DFT results

With r²SCAN, we obtain for LaNi2Zn3 [P6/mmm] an occupation n_5d per La atom of 2.8, a normalized first moment of the occupied La 5d projected density of states about EF of -2.38 eV, an occupation n_4f per La atom of 0.2, a normalized first moment of the occupied La 4f projected density of states about EF of -1.75 eV, an occupation n_3d per Ni atom of 9.0 and a normalized first moment of the occupied Ni 3d projected density of states about EF of -1.67 eV.

Calculations on Sr3Au2Zn2P4 [P-3m1] with r²SCAN yield an occupation n_5d per Au atom of 9.7, a normalized first moment of the occupied Au 5d projected density of states about EF of -5.81 eV, an occupation n_3d per Zn atom of 10, a normalized first moment of the occupied Zn 3d projected density of states about EF of -8.20 eV, an occupation n_3p per P atom of 4.6 and a normalized first moment of the occupied P 3p projected density of states about EF of -3.64 eV.

With r²SCAN, we obtain for Al4FeNi3 [P4/mmm] an occupation n_3d per Fe atom of 6.9, a normalized first moment of the occupied Fe 3d projected density of states about EF of -2.51 eV, an occupation n_3d per Ni atom of 9.0, a normalized first moment of the occupied Ni 3d projected density of states about EF of -2.45 eV, an occupation n_3p per Al atom of 2.4 and a normalized first moment of the occupied Al 3p projected density of states about EF of -4.49 eV.

Calculations on Mg2Ni2Ga [C2/c] with r²SCAN yield an occupation n_3d per Ni atom of 9.0, a normalized first moment of the occupied Ni 3d projected density of states about EF of -1.76 eV, an occupation n_4s per Ga atom of 1.5, a normalized first moment of the occupied Ga 4s projected density of states about EF of -6.84 eV, an occupation n_4p per Ga atom of 3.1 and a normalized first moment of the occupied Ga 4p projected density of states about EF of -3.34 eV.

Calculations on Br6CdCeTl [P-31c] with r²SCAN+U yield an occupation n_6s per Tl atom of 2.0, a mean energy of the filled thallium 6s states measured from the valence band edge of -4.01 eV, an occupation n_6p per Tl atom of 0.7, an occupation n_5d per Ce atom of 1.6, an occupation n_4f per Ce atom of 1.2 and a mean energy of the filled cerium 4f states measured from the valence band edge of -0.12 eV.

Calculations on GaSbTe2Y4 [P2/m] with r²SCAN+rVV10 yield an occupation n_5s per Sb atom of 1.5, a normalized first moment of the occupied Sb 5s projected density of states about EF of -9.56 eV, an occupation n_5p per Sb atom of 3.9, a normalized first moment of the occupied Sb 5p projected density of states about EF of -2.60 eV, an occupation n_5s per Te atom of 1.6 and a normalized first moment of the occupied Te 5s projected density of states about EF of -12.14 eV.

With r²SCAN, we obtain for NaNbO3 [R3c] an occupation n_4d per Nb atom of 2.5, a mean energy of the filled niobium 4d states measured from the valence band edge of -3.42 eV, an occupation n_2p per O atom of 4.9 and a mean energy of the filled oxygen 2p states measured from the valence band edge of -2.00 eV.

With r²SCAN+U, we obtain for Ba2HO22P6V3 [P-1] an occupation n_3p per P atom of 1.0, a mean energy of the filled phosphorus 3p states measured from the valence band edge of -6.87 eV, an occupation n_2p per O atom of 5.0 and a mean energy of the filled oxygen 2p states measured from the valence band edge of -4.60 eV.

With r²SCAN+rVV10, we obtain for S4SnZr [Pmn2_1] an occupation n_4d per Zr atom of 2.5, an occupation n_5s per Sn atom of 1.2, a mean energy of the filled tin 5s states measured from the valence band edge of -8.00 eV, an occupation n_5p per Sn atom of 2.0, an occupation n_3p per S atom of 4.6 and a mean energy of the filled sulfur 3p states measured from the valence band edge of -2.16 eV.

With r²SCAN, we obtain for HfNbV [Imma] an occupation n_5d per Hf atom of 2.9, a normalized first moment of the occupied Hf 5d projected density of states about EF of -1.24 eV, an occupation n_4d per Nb atom of 4.5, a normalized first moment of the occupied Nb 4d projected density of states about EF of -1.60 eV, an occupation n_3d per V atom of 3.8 and a normalized first moment of the occupied V 3d projected density of states about EF of -1.21 eV.

Calculations on C7H9N3S [P2_1/c] with r²SCAN+rVV10 yield an occupation n_3p per S atom of 4.4 and a mean energy of the filled sulfur 3p states measured from the valence band edge of -1.20 eV.

With r²SCAN, we obtain for RbLiSeO3·2H2O [P1] an occupation n_2p per O atom of 5.0 and a mean energy of the filled oxygen 2p states measured from the valence band edge of -2.86 eV.